First-principles data

| crystal | space group | method | ΔHf [eV/atom] |
|---|---|---|---|
| orthorhombic PtNd2O4 | Cmce | r²SCAN | -2.78 |
| trigonal Al15Ga32AsO72 | P3 | r²SCAN | -2.41 |
| orthorhombic AgNa2Sb | Cmcm | r2SCAN+rVV10 | -0.42 |
| tetragonal InCu2Lu2 | P4/mbm | r²SCAN | -0.42 |
| HgC2S2O6F6 | R-3 | HSE06+D3 | -1.38 |
| hexagonal Ru3YB2 | P6/mmm | r2SCAN+rVV10 | -0.50 |
| Tb2In3Sn3 | Pmmm | r2SCAN+rVV10 | -0.54 |
| TiIrCu | P63/mmc | r²SCAN | -0.48 |